DFT results

- diamond-cubic Ge (Fd-3m), S on Ge's site next to S on Ge's site, at the measured lattice, charge +2, atom: S with 3 Ge at 2.38 to 2.39 Å, part of the defect: PBEsol ΔSCF on r²SCAN geometries (remark: such values missed their lab check, which had only other elements; one k-point can split like atoms by about 0.3 eV; less sure, as charge may have moved towards the hole) S 2p core-level shift with respect to S_Ge in the 0 charge state 0.45 eV
- cubic TiN (titanium nitride) (Fm-3m), C trapped at a vacancy of Ti, C next to 1 N, host N displaced off the lattice sites, including the vacancy's formation, C taken from diamond, removed Ti referred to the pure element: RPBE on rescaled r²SCAN geometries (remark: not checked against measurements) solution energy E_sol excluding zero-point energy 6.99 eV
- cubic Al3As4In (P-43m), copper incorporated on the aluminum sublattice (CuAl), an ordered alloy: HSE06 hybrid DFT r_min(Cu–As), charge state q = 0 2.42 Å, Cu dopant offset from the lattice site at q = 0 0.03 Å, r_min(Cu–As), charge state q = -1 2.42 Å, Cu dopant offset from the lattice site at q = -1 0.01 Å, r_min(Cu–As), charge state q = -2 2.41 Å, Cu dopant offset from the lattice site at q = -2 0.01 Å
- cubic boron nitride, defect pair of silicon incorporated on the boron sublattice and oxygen incorporated on the nitrogen sublattice (SiB–ON), charge +1, spin 1/2, about Cs symmetry, nucleus: N with 3 B at 1.56 to 1.57 Å and 1 Si at 1.69 Å, 3.09 Å from the atom with the most spin, mean of 2 alike: r²SCAN on HSE06 geometries (remark: this charge is never the stable one; in a test radical the isotropic part was over 25% off the all-electron value) ¹⁴N Fermi contact hyperfine constant 6.91 MHz, ¹⁴N anisotropic hyperfine constant b (A∥ = a + 2b) 1.10 MHz
- MgO (Fm-3m), Co on Mg's site, net spin 0 μB at charge +1 and 1 μB at charge 0, in a metastable form at charge 0: r2SCAN meta-GGA (remark: the spin is unsure; a lower electronic state was found; such energies were too low in their lab check) vertical photoluminescence energy for electron capture at charge +1 2.03 eV, vertical defect-to-conduction-band transition energy, initial charge 0 4.95 eV, classical (Franck-Condon) emission energy for radiative hole capture at charge 0 0.74 eV, vertical excitation energy from the VBM to the defect level, initial charge state +1 3.66 eV
- α-cristobalite SiO2(101) with 4.9 single silanols per nm², loss peak (mostly the antisymmetric C-H stretch of CH3 bonded to Si) in the infrared difference spectrum (after less before, reacting groups only, field normal to the surface, 20 cm-1 line width) of the step O-SiMe3* + WF6 → O-WF5* + SiMe3F (earlier: SiMe3(NMe2) binds at O-H and loses NMe2 as HNMe2), 1.6 nm² cell: r²SCAN+rVV10 (remark: not checked against measurements; the product may have lower forms) integrated IR intensity of a single line as high as the loss peak, per cell 16 km/mol
- reaction Ti(CH3)2Cp2* → Ti(CH3)2(Cp)* + (Cp)* on Si/Ti-terminated C54-TiSi2(131) (axes a < b < c): rev-vdW-DF2 (remark: this method missed its lab check; only an estimate, as no saddle converged) barrier height from the adsorbed reactant to the transition state 1.27 eV, E_a,app (from the gas-phase reactant) -0.60 eV
- the gas-phase reaction AuMe3(PF3) → AuMe3 + PF3: a collision-limit estimate on ωB97M-V//PBE0-D3(BJ) (remark: not checked against measurements) common logarithm of an upper bound on the high-pressure-limit rate constant in s⁻¹ at 200 °C 7.0, common logarithm of an upper bound on the high-pressure-limit rate constant in s⁻¹ at 300 °C 9.1, common logarithm of an upper bound on the high-pressure-limit rate constant in s⁻¹ at 400 °C 10.5